- Ga2AlP2As [I-4m2]: DFT (PBEsol) computed band gap E_g 1.34 eV
- Sn2ZnCdO6 [R3]: HSE06@PBE computed minimum direct band gap 2.981 eV